DFT results

Q: What does r²SCAN+U give for Cs2CeNp3O12 (cesium cerium neptunium oxide) (R-3m)?
A: The principal EFG component Vzz at the Cs site is -0.079 ×10²¹ V/m², the asymmetry parameter η of the Cs EFG tensor is 0.04, the modulus of the cesium nuclear quadrupole coupling e²Qq/h is 0.0066 MHz and the highest Cs NQR frequency is 0.0014 MHz.

Task: estimate the r²SCAN+rVV10 result for RbErS2 (R-3m).
Answer: principal EFG component Vzz at the Rb site -7.43 ×10²¹ V/m², asymmetry parameter η of the Rb EFG tensor 0.00, modulus of the rubidium nuclear quadrupole coupling e²Qq/h 24.0 MHz, highest Rb NQR frequency 12.0 MHz, principal EFG component Vzz at the S site -0.173 ×10²¹ V/m² and asymmetry parameter η of the S EFG tensor 0.00

Task: estimate the r²SCAN+U result for double perovskite La2MnTiO6.
Answer: principal EFG component Vzz at the La site -11.7 ×10²¹ V/m², asymmetry parameter η of the La EFG tensor 0.18, modulus of the lanthanum nuclear quadrupole coupling e²Qq/h 58.2 MHz, highest La NQR frequency 12.4 MHz, principal EFG component Vzz at the Mn site 0.43 ×10²¹ V/m² and asymmetry parameter η of the Mn EFG tensor 0.85

Q: What does r2SCAN meta-GGA give for MgMn4S8 (R-3m)?
A: The principal EFG component Vzz at the Mg site is -0.56 ×10²¹ V/m², the asymmetry parameter η of the Mg EFG tensor is 0.00, the modulus of the magnesium nuclear quadrupole coupling e²Qq/h is 2.72 MHz and the highest Mg NQR frequency is 0.815 MHz.

Task: estimate the r²SCAN+rVV10 result for BaCmCl5 (C2/c).
Answer: principal EFG component Vzz at the Ba site 4.46 ×10²¹ V/m², asymmetry parameter η of the Ba EFG tensor 0.26, modulus of the barium nuclear quadrupole coupling e²Qq/h 25.4 MHz and highest Ba NQR frequency 12.9 MHz

Q: What does r2SCAN meta-GGA give for RuTaO4 (ruthenium tantalum oxide) (I4_1md)?
A: The principal EFG component Vzz at the Ru site is 7.96 ×10²¹ V/m², the asymmetry parameter η of the Ru EFG tensor is 0.46, the modulus of the ruthenium nuclear quadrupole coupling e²Qq/h is 88.5 MHz, the highest Ru NQR frequency is 25.6 MHz, the principal EFG component Vzz at the Ta site is -13.8 ×10²¹ V/m² and the asymmetry parameter η of the Ta EFG tensor is 0.47.

Q: What does r2SCAN meta-GGA give for Zr2PdPt5 intermetallic (Pbam)?
A: The principal EFG component Vzz at the Zr site is -0.72 ×10²¹ V/m², the asymmetry parameter η of the Zr EFG tensor is 0.37, the modulus of the zirconium nuclear quadrupole coupling e²Qq/h is 3.09 MHz, the highest Zr NQR frequency is 0.902 MHz, the principal EFG component Vzz at the Pd site is -6.59 ×10²¹ V/m² and the asymmetry parameter η of the Pd EFG tensor is 0.05.

Task: estimate the r2SCAN meta-GGA result for Na2InCrS4 (P2/m).
Answer: principal EFG component Vzz at the In site 2.09 ×10²¹ V/m², asymmetry parameter η of the In EFG tensor 0.50, modulus of the indium nuclear quadrupole coupling e²Qq/h 38.9 MHz, highest In NQR frequency 6.36 MHz, principal EFG component Vzz at the Cr site 0.69 ×10²¹ V/m² and asymmetry parameter η of the Cr EFG tensor 0.47

Q: What does r2SCAN meta-GGA give for La3Mg2In intermetallic (P4/mmm)?
A: The principal EFG component Vzz at the Mg site is 0.33 ×10²¹ V/m², the asymmetry parameter η of the Mg EFG tensor is 0.00, the modulus of the magnesium nuclear quadrupole coupling e²Qq/h is 1.59 MHz, the highest Mg NQR frequency is 0.476 MHz, the principal EFG component Vzz at the In site is -8.11 ×10²¹ V/m² and the asymmetry parameter η of the In EFG tensor is 0.00.

Q: What does r2SCAN meta-GGA give for barium phosphate (P2_1/c)?
A: The principal EFG component Vzz at the P site is -0.38 ×10²¹ V/m² and the asymmetry parameter η of the P EFG tensor is 0.69.

Task: estimate the r2SCAN meta-GGA result for Ta2FePdSn2 (I-42d).
Answer: principal EFG component Vzz at the Sn site 2.41 ×10²¹ V/m² and asymmetry parameter η of the Sn EFG tensor 0.98

Task: estimate the r2SCAN meta-GGA result for CeCr2IO8 (Cmmm).
Answer: principal EFG component Vzz at the Cr site 3.18 ×10²¹ V/m², asymmetry parameter η of the Cr EFG tensor 0.77, modulus of the chromium nuclear quadrupole coupling e²Qq/h 11.5 MHz, highest Cr NQR frequency 6.32 MHz, principal EFG component Vzz at the I site 9.74 ×10²¹ V/m² and asymmetry parameter η of the I EFG tensor 0.33

Q: What does r2SCAN meta-GGA give for barium zinc pyrophosphate (P-1)?
A: The principal EFG component Vzz at the Ba site is -7.16 ×10²¹ V/m², the asymmetry parameter η of the Ba EFG tensor is 0.75, the modulus of the barium nuclear quadrupole coupling e²Qq/h is 40.8 MHz, the highest Ba NQR frequency is 22.3 MHz, the principal EFG component Vzz at the Zn site is 5.55 ×10²¹ V/m² and the asymmetry parameter η of the Zn EFG tensor is 0.87.

Q: What does r2SCAN meta-GGA give for ScHfCo2 intermetallic (P4/mmm)?
A: The principal EFG component Vzz at the Sc site is 0.62 ×10²¹ V/m², the asymmetry parameter η of the Sc EFG tensor is 0.00, the modulus of the scandium nuclear quadrupole coupling e²Qq/h is 3.30 MHz, the highest Sc NQR frequency is 0.707 MHz, the principal EFG component Vzz at the Hf site is -3.47 ×10²¹ V/m² and the asymmetry parameter η of the Hf EFG tensor is 0.00.

Task: estimate the r²SCAN+rVV10 result for C7H10FO7PS (P-1).
Answer: principal EFG component Vzz at the P site -3.95 ×10²¹ V/m², asymmetry parameter η of the P EFG tensor 0.85, principal EFG component Vzz at the S site 2.50 ×10²¹ V/m², asymmetry parameter η of the S EFG tensor 0.79, modulus of the sulfur nuclear quadrupole coupling e²Qq/h 4.19 MHz and highest S NQR frequency 2.30 MHz

Q: What does r²SCAN+rVV10 give for TaPtSe5 (tantalum platinum selenide) (Cmcm)?
A: The principal EFG component Vzz at the Ta site is -6.51 ×10²¹ V/m², the asymmetry parameter η of the Ta EFG tensor is 0.76, the modulus of the tantalum nuclear quadrupole coupling e²Qq/h is 499 MHz and the highest Ta NQR frequency is 100 MHz.

Q: What does r²SCAN+U give for PbMnO(BO3) (Pnma)?
A: The principal EFG component Vzz at the B site is 2.55 ×10²¹ V/m², the asymmetry parameter η of the B EFG tensor is 0.26, the modulus of the boron nuclear quadrupole coupling e²Qq/h is 2.50 MHz and the highest B NQR frequency is 1.27 MHz.

Task: estimate the r²SCAN+rVV10 result for Hg3Tl4O2 (C2/m).
Answer: principal EFG component Vzz at the O site 2.43 ×10²¹ V/m², asymmetry parameter η of the O EFG tensor 0.51, modulus of the oxygen nuclear quadrupole coupling e²Qq/h 1.50 MHz and highest O NQR frequency 0.431 MHz

Task: estimate the r2SCAN meta-GGA result for CaYPd6 intermetallic (P4/mmm).
Answer: principal EFG component Vzz at the Ca site 0.09 ×10²¹ V/m², asymmetry parameter η of the Ca EFG tensor 0.00, modulus of the calcium nuclear quadrupole coupling e²Qq/h 0.093 MHz, highest Ca NQR frequency 0.020 MHz, principal EFG component Vzz at the Y site -0.18 ×10²¹ V/m² and asymmetry parameter η of the Y EFG tensor 0.00

Task: estimate the r2SCAN meta-GGA result for YZrGe (yttrium zirconium germanide) (P4/nmm).
Answer: principal EFG component Vzz at the Ge site -0.25 ×10²¹ V/m², asymmetry parameter η of the Ge EFG tensor 0.00, modulus of the germanium nuclear quadrupole coupling e²Qq/h 1.17 MHz and highest Ge NQR frequency 0.196 MHz

Task: estimate the r2SCAN meta-GGA result for Ca2Cu3P4 (calcium copper phosphide) (Ibam).
Answer: principal EFG component Vzz at the Ca site -0.22 ×10²¹ V/m², asymmetry parameter η of the Ca EFG tensor 0.74, modulus of the calcium nuclear quadrupole coupling e²Qq/h 0.215 MHz, highest Ca NQR frequency 0.043 MHz, principal EFG component Vzz at the P site 8.13 ×10²¹ V/m² and asymmetry parameter η of the P EFG tensor 0.22

Task: estimate the r2SCAN meta-GGA result for Zr3NiSb7 (Pnma).
Answer: principal EFG component Vzz at the Ni site 1.50 ×10²¹ V/m², asymmetry parameter η of the Ni EFG tensor 0.75, modulus of the nickel nuclear quadrupole coupling e²Qq/h 5.86 MHz and highest Ni NQR frequency 3.19 MHz

Task: estimate the r2SCAN meta-GGA result for LiCdZnF6 (lithium cadmium zinc fluoride) (P4_2nm).
Answer: principal EFG component Vzz at the Zn site 3.72 ×10²¹ V/m², asymmetry parameter η of the Zn EFG tensor 0.08, modulus of the zinc nuclear quadrupole coupling e²Qq/h 11.0 MHz and highest Zn NQR frequency 3.29 MHz

Q: What does r2SCAN meta-GGA give for ScTaPd2Sn2 intermetallic (Pmn2_1)?
A: The principal EFG component Vzz at the Sc site is 1.13 ×10²¹ V/m², the asymmetry parameter η of the Sc EFG tensor is 0.37, the modulus of the scandium nuclear quadrupole coupling e²Qq/h is 6.04 MHz, the highest Sc NQR frequency is 1.28 MHz, the principal EFG component Vzz at the Ta site is -5.18 ×10²¹ V/m² and the asymmetry parameter η of the Ta EFG tensor is 0.65.

Task: estimate the r2SCAN meta-GGA result for CrFe6Al5 intermetallic (Cmmm).
Answer: principal EFG component Vzz at the Cr site 3.74 ×10²¹ V/m², asymmetry parameter η of the Cr EFG tensor 0.55, modulus of the chromium nuclear quadrupole coupling e²Qq/h 13.6 MHz and highest Cr NQR frequency 7.12 MHz

Task: estimate the r2SCAN meta-GGA result for Nb2V3Mn intermetallic (P6_3/mmc).
Answer: principal EFG component Vzz at the Nb site -0.94 ×10²¹ V/m², asymmetry parameter η of the Nb EFG tensor 0.08, modulus of the niobium nuclear quadrupole coupling e²Qq/h 7.28 MHz, highest Nb NQR frequency 1.21 MHz, principal EFG component Vzz at the V site -0.51 ×10²¹ V/m² and asymmetry parameter η of the V EFG tensor 0.75

Q: What does r2SCAN meta-GGA give for Mn2CoZnN (P4/mmm)?
A: The principal EFG component Vzz at the Mn site is -6.41 ×10²¹ V/m², the asymmetry parameter η of the Mn EFG tensor is 0.23, the modulus of the manganese nuclear quadrupole coupling e²Qq/h is 51.1 MHz, the highest Mn NQR frequency is 15.2 MHz, the principal EFG component Vzz at the Co site is -5.73 ×10²¹ V/m² and the asymmetry parameter η of the Co EFG tensor is 0.00.

Q: What does r²SCAN+rVV10 give for Ag2TeSe2S (Cc)?
A: The principal EFG component Vzz at the Te site is -23.1 ×10²¹ V/m², the asymmetry parameter η of the Te EFG tensor is 0.15, the principal EFG component Vzz at the S site is 17.8 ×10²¹ V/m², the asymmetry parameter η of the S EFG tensor is 0.09, the modulus of the sulfur nuclear quadrupole coupling e²Qq/h is 29.8 MHz and the highest S NQR frequency is 14.9 MHz.

Q: What does r2SCAN meta-GGA give for KHo(CO3)2 (C2/c)?
A: The principal EFG component Vzz at the K site is 0.92 ×10²¹ V/m², the asymmetry parameter η of the K EFG tensor is 0.25, the modulus of the potassium nuclear quadrupole coupling e²Qq/h is 1.34 MHz, the highest K NQR frequency is 0.679 MHz, the principal EFG component Vzz at the C site is 2.89 ×10²¹ V/m² and the asymmetry parameter η of the C EFG tensor is 0.25.

Task: estimate the r2SCAN meta-GGA result for BaMg5Ge2 (Immm).
Answer: principal EFG component Vzz at the Ba site 6.77 ×10²¹ V/m², asymmetry parameter η of the Ba EFG tensor 0.27, modulus of the barium nuclear quadrupole coupling e²Qq/h 38.6 MHz, highest Ba NQR frequency 19.5 MHz, principal EFG component Vzz at the Ge site -2.19 ×10²¹ V/m² and asymmetry parameter η of the Ge EFG tensor 0.87

Task: estimate the r2SCAN meta-GGA result for TlAlIrO6 (thallium aluminum iridium oxide) (P-31c).
Answer: principal EFG component Vzz at the O site 7.91 ×10²¹ V/m², asymmetry parameter η of the O EFG tensor 0.52, modulus of the oxygen nuclear quadrupole coupling e²Qq/h 4.90 MHz and highest O NQR frequency 1.40 MHz

Task: estimate the r2SCAN meta-GGA result for YNiPt intermetallic (Imma).
Answer: principal EFG component Vzz at the Y site -1.06 ×10²¹ V/m², asymmetry parameter η of the Y EFG tensor 0.70, principal EFG component Vzz at the Ni site -3.25 ×10²¹ V/m², asymmetry parameter η of the Ni EFG tensor 0.69, modulus of the nickel nuclear quadrupole coupling e²Qq/h 12.7 MHz and highest Ni NQR frequency 6.86 MHz